First-principles data

We ran HSE06 with spin-orbit coupling where it matters, averaged at 300 K, over all directions on GaGeAs2 (space group P-3m1) (carriers: holes) and found that its average effective mass of holes with the HSE06 hybrid functional is 0.24 m_0.

When Ge3SiS8 (space group Cc) is calculated with HSE06 with spin-orbit coupling where it matters, averaged at 300 K, over all directions, the average effective mass of holes with the HSE06 hybrid functional is 1.18 m_0.

When FeSbO2F2 (space group C2/c) is calculated with HSE06 with spin-orbit coupling where it matters, averaged at 300 K, over all directions (remark: without spin-orbit coupling), the average effective mass of holes with the HSE06 hybrid functional is 1.59 m_0.

When vacancy-ordered double perovskite cesium tin(IV) iodide (carriers: holes) is calculated with HSE06 with spin-orbit coupling where it matters, averaged at 300 K, the average effective mass of holes with the HSE06 hybrid functional is 0.92 m_0.

We ran HSE06 with spin-orbit coupling where it matters, averaged at 300 K on MgCd2P2 (space group P-3m1) and found that its average effective mass of holes with the HSE06 hybrid functional is 0.51 m_0.

We ran HSE06 with spin-orbit coupling where it matters, averaged at 300 K, over all directions on Sr3PbO4 (space group I-43m) (carriers: holes) and found that its average effective mass of holes with the HSE06 hybrid functional is 0.27 m_0.

When MgSi5C5 (space group P3m1) is calculated with HSE06 with spin-orbit coupling where it matters, averaged at 300 K, over all directions, the average effective mass of holes with the HSE06 hybrid functional is 0.61 m_0.

When InSn2Br5 (space group I4/mcm) (carriers: holes) is calculated with HSE06 with spin-orbit coupling where it matters, averaged at 300 K, the average effective mass of holes with the HSE06 hybrid functional is 1.03 m_0.

We ran HSE06 with spin-orbit coupling where it matters, averaged at 300 K on lanthanum nitride (LaN) (space group R3m) and found that its average effective mass of holes with the HSE06 hybrid functional is 0.72 m_0.

We ran HSE06 with spin-orbit coupling where it matters, averaged at 300 K, over all directions on K6NaMg7H8F13 (space group Cm) and found that its average effective mass of holes with the HSE06 hybrid functional is 1.57 m_0.

We ran HSE06 with spin-orbit coupling where it matters, averaged at 300 K, over all directions on LiRhO2 (space group I41/amd) (carriers: holes) and found that its average effective mass of holes with the HSE06 hybrid functional is 2.08 m_0.

We ran HSE06 with spin-orbit coupling where it matters, averaged at 300 K, over all directions on Be2(NH3)B4N4F4 (space group P3) and found that its average effective mass of holes with the HSE06 hybrid functional is 0.94 m_0.

When LaZnSbO (space group P4/nmm) (carriers: both) is calculated with HSE06 with spin-orbit coupling where it matters, averaged at 300 K, over all directions, the average effective mass of holes with the HSE06 hybrid functional is 0.34 m_0.

When BaLaAgO2 (space group Cmcm) (carriers: holes) is calculated with HSE06 with spin-orbit coupling where it matters, averaged at 300 K, over all directions, the average effective mass of holes with the HSE06 hybrid functional is 0.33 m_0.

When NaZnP (space group P4/nmm) is calculated with HSE06 with spin-orbit coupling where it matters, averaged at 300 K, the average effective mass of holes with the HSE06 hybrid functional is 0.48 m_0.

We ran HSE06 with spin-orbit coupling where it matters, averaged at 300 K, over all directions on Tl2SrTe2 (space group R-3m) (carriers: both) and found that its average effective mass of holes with the HSE06 hybrid functional is 0.28 m_0.